DFT results

amorphous InGaZnO4 of low density (4.75 g/cm³), O atom (bonded to 1 In and 3 Zn; 3.53 Å from the defect) at an O vacancy holding one H (charge +1; as H on metal; the missing O was bonded to 2 In, 1 Ga and 1 Zn; nearest metals Zn at 2.1 Å, Ga at 2.2 Å, In at 2.6 Å, In at 2.7 Å and Ga at 3.3 Å) by r2SCAN (remark: not checked against measurements; a learned potential made the glass; without the cell's charged background, about 0.2 eV higher per unit of positive charge; with the core hole its sign may differ) -> ΔE<sub>B</sub>(O 1s, initial state) with respect to the pristine-film O average 0.01 eV, initial-state O 1s core-level shift (CLS) from the same atom's binding energy in the pristine structure 0.24 eV